{"compound": "In1 O3 P1", "space_group": "No. 4", "method": "HSE06", "calculated least direct gap [eV]": 3.34}
{"compound": "Al4 O8 Sn1", "space_group": "No. 12", "method": "r2SCAN", "volume [Å³/atom]": 10.4}
{"compound": "B3 Na3 O12 Te2", "space_group": "No. 230", "method": "r2SCAN", "density [g/cm³]": 4.95, "energy above competing phases [meV/atom]": 131, "cohesive energy [eV/atom]": 4.80}
{"compound": "Ag1 Cu1 Mg1 Si1 Te4", "space_group": "No. 7", "method": "HSE06", "calculated least direct gap [eV]": 1.59}